Simulation summary

At the r2SCAN level, monoclinic BaAgAuF6 (C2, No. 5) shows an average Bader volume of Ag of 18.5 Å3, an average Bader volume of Ba of 25.1 Å3, an average Bader volume of Au of 16.3 Å3 and an average Bader volume of F of 15.2 Å3.